Calculations on orthorhombic LaTaO4 with GGA-PBEsol yield a formation energy of -3.33 eV per atom. Calculations on SrCd [#221] with PET-OMAD-S (machine-learned potential) yield a shear modulus (Hill average) of 17.26 GPa, a Young's modulus (Hill average) of 43.01 GPa, an elastic constant C11 of 43.77 GPa, an elastic constant C12 of 20.42 GPa, an elastic constant C44 of 22.43 GPa and a Poisson's ratio (Hill average) of 0.246. Calculations on rhombohedral LaCuO3 with r²SCAN+D3(BJ) yield a density of states within about 0.4 eV of the Fermi level of 0.237 states/eV per atom. Calculations on LaLiSTe [R-3m] (+1.5% biaxial strain in the (10-10) plane) with GGA-PBEsol yield an energy relative to the unstrained cell of 2.435 meV/atom and a mean in-plane stress, positive in tension of 0.959 GPa. Calculations on Sc2PBi [#194] (at 0.5 GPa) with vdW-DF3-opt1 yield a calculated band gap of 0.00 eV. With PET-OMat-S+D3(BJ) (machine-learned potential), we obtain for Ga2AlTe3 [#12] a volume of 30.0 Å³ per atom. With SCAN, we obtain for ScAl3B8 [P6/mmm] (remark: doubtful: it includes the strain energy of another functional's geometry) a formation energy of -0.25 eV per atom. With r²SCAN, we obtain for La2SrSnO6 [#148] an elastic constant C13 of 35.79 GPa, an elastic constant C33 of 140.1 GPa, an elastic constant C44 of 40.73 GPa, a Poisson's ratio (Hill average) of 0.273, a longitudinal speed of sound in a polycrystal of 5.108 km/s and a transverse speed of sound in a polycrystal of 2.853 km/s.